r2SCAN gives dehydrated K-natrolite (K2Al2Si3O10) an average volume per atom of 15.2 Å³ per atom. r2SCAN+rVV10 predicts that Cs2SiTe3 in C2/m, no. 12 has a mass density of 4.30 g/cc, an E_compound − E_competing phases of -5 meV atom⁻¹ and a cohesive energy of 3.16 eV per atom. r2SCAN+rVV10 gives BaBi3Po6 in R-3m, no. 166 a formation enthalpy of -0.39 eV per atom. r2SCAN+rVV10 gives LiNd3SiSe4S3 in P63, no. 173 a lowest optical phonon frequency ω_opt(Γ) of 34 cm^-1, a maximum phonon frequency ω_max at Γ (with NAC) of 448 cm^-1 and a mean wavenumber of the polar vibrational modes of 121 cm^-1. r2SCAN gives LiPdTl2 in P4/mmm a net spin moment of 0.00 μB per atom. r2SCAN gives monoclinic strontium zinc tungstate a calculated bandgap of 3.43 eV. r2SCAN gives BaN6 in P63/m a largest atom-resolved magnetic moment of 0.11 μB, a saturation magnetic polarisation J_s of 0.13 T, an absolute value of the spin polarization at E_F of 85 % and an E(lowest non-FM order) − E(FM) of 9 meV per magnetic atom. r2SCAN gives Cs3Hg6Sn4F23 in C2/m a formation enthalpy of -2.38 eV per atom.